Simulation summary

1. OsNaCsO4 (I-4): MACE-MPA-0 (machine-learned potential) formation energy -1.50 eV per atom
2. IrHf2Si2 (C2/m), under 2 GPa pressure: GGA-PBEsol density of states within about 0.2 eV of the Fermi level 0.462 states/eV per atom
3. In3Cu2Ni (P3m1): SevenNet-l3i5 (machine-learned potential) volume 18.8 Å³ per atom
4. Ni2Ru2CoRh (Cm), under 4 GPa pressure: GGA-PBEsol density of states within about 0.4 eV of the Fermi level 1.417 states/eV per atom, spin polarisation near the Fermi level -6.82 %, largest spin moment on one atom 1.313 μB
5. AgGaClBr3 (P1): GGA-PBEsol volume 31.2 Å³ per atom
6. AlCuAgPt (Pmmm), (001) in-plane biaxial strain of +0.8%: WC calculated band gap 0.00 eV
7. TlHBr2 (I4/mcm): HSE electron effective mass 0.32 electron masses
8. RbNaMgCdBi2 (Pmm2): HSEsol (remark: doubtful: the gap is so narrow that the bands may be crossed or inverted) calculated smallest direct gap 0.160 eV
9. NiRaCl6 (R-3m): r2SCANh volume 25.1 Å³ per atom
10. Co5Ga4Al (P4/mmm): GGA-PBEsol lowest optical phonon at the zone centre (negative if imaginary) 84.72 cm⁻¹
11. SnAgFrCl2F4 (C2): r²SCAN (remark: doubtful) hole mass (harmonic mean over directions) 6.406 m_e
12. ordered SnS1.25Se0.5Te0.25 (P3m1), -0.75% uniaxial deformation along [11-20]: rev-vdW-DF2 volume 24.8 Å³ per atom
13. WNbHf4N6 (Amm2): HSE volume 11.1 Å³ per atom
14. Zn2Sn3Te5 (R-3m), under 6 GPa pressure: r²SCAN volume 25.8 Å³ per atom
15. Hf2Nb2C3 (C2/m): PET-MAD-S 1.6 (machine-learned potential) lowest optical phonon at the zone centre (negative if imaginary) 130.0 cm⁻¹
16. Ge3In2Te6 (R-3m): TASK density of states within about 0.4 eV of the Fermi level 0.179 states/eV per atom
17. Nb2Mg3Se8 (C2/m): GGA-PBEsol hole mass (harmonic mean over directions) 0.827 m_e
18. Cu4RbFr3 (Pmmm), (001) in-plane biaxial strain of +1%: HSE volume 44.2 Å³ per atom
19. NpCu4O5 (I4/m): GGA-PBEsol volume 10.5 Å³ per atom
20. AlY3Te6 (R-3): GGA-PBEsol volume 31.0 Å³ per atom
21. PbNb2C (P6_3/mmc), cell parameters taken from Nb2GaC: r²SCAN density of states within about 0.2 eV of the Fermi level 0.387 states/eV per atom
22. PbZr2P (P6_3/mmc), (10-10) in-plane biaxial strain of -1.5%: PET-MAD-S 1.6 (machine-learned potential) energy relative to the unstrained cell 4.535 meV/atom, mean in-plane stress, positive in tension -2.078 GPa
23. HfMoSn2Se8 (C2/m), -0.75% biaxial strain in the (010) plane: HSE calculated band gap 0.00 eV
24. C22H14N2 (P2_1/c), under 4.5 GPa pressure: r2SCAN+D3(BJ) (remark: without LO-TO splitting) highest zone-center phonon 3553 cm⁻¹